Computed values

Formula  Space group  Theory  Result
NiV(BO3)2  P-1  r2SCAN+U  Bader partial charge averaged over Ni sites 1.41 e; Bader partial charge averaged over V sites 2.29 e; Bader partial charge averaged over B sites 2.43 e; Bader partial charge averaged over O sites -1.43 e
Nd5Si3C  P6_3/mcm  r²SCAN  Bader partial charge averaged over Nd sites 1.47 e; Bader partial charge averaged over Si sites -1.80 e; Bader partial charge averaged over C sites -1.92 e
Ba2Rh2In3  C2/m  r²SCAN  Bader partial charge averaged over Ba sites 1.14 e; Bader partial charge averaged over Rh sites -1.05 e; Bader partial charge averaged over In sites -0.06 e
CaAgAs  P-62m  r²SCAN  Bader partial charge averaged over Ca sites 1.41 e; Bader partial charge averaged over Ag sites -0.14 e; Bader partial charge averaged over As sites -1.27 e
TlPuVO6  C2  r2SCAN+U  Bader partial charge averaged over Tl sites 0.87 e; Bader partial charge averaged over Pu sites 2.74 e; Bader partial charge averaged over V sites 2.26 e; Bader partial charge averaged over O sites -0.98 e
MoRh4Pt3  I4/mmm  r²SCAN  Bader partial charge averaged over Mo sites 1.17 e; Bader partial charge averaged over Rh sites -0.02 e; Bader partial charge averaged over Pt sites -0.36 e
YMoB4  Pbam  r²SCAN  Bader partial charge averaged over Y sites 1.77 e; Bader partial charge averaged over Mo sites 0.73 e; Bader partial charge averaged over B sites -0.62 e
LaPt2Au10  Fmmm  r²SCAN  Bader partial charge averaged over La sites 1.87 e; Bader partial charge averaged over Pt sites -0.23 e; Bader partial charge averaged over Au sites -0.14 e
ordered Mg0.5Cd0.5S  P1  r²SCAN  Bader partial charge averaged over Mg sites 1.68 e; Bader partial charge averaged over Cd sites 0.94 e; Bader partial charge averaged over S sites -1.31 e
Sc3MgIr2  P4/mmm  r²SCAN  Bader partial charge averaged over Sc sites 1.48 e; Bader partial charge averaged over Mg sites -0.49 e; Bader partial charge averaged over Ir sites -1.98 e
Cs2LiNbSe4  Fddd  r2SCAN+rVV10  Bader partial charge averaged over Cs sites 0.81 e; Bader partial charge averaged over Li sites 0.87 e; Bader partial charge averaged over Nb sites 1.67 e; Bader partial charge averaged over Se sites -1.04 e
RbPdH2  Cmcm  r²SCAN  Bader partial charge averaged over Rb sites 0.78 e; Bader partial charge averaged over Pd sites -0.17 e; Bader partial charge averaged over H sites -0.31 e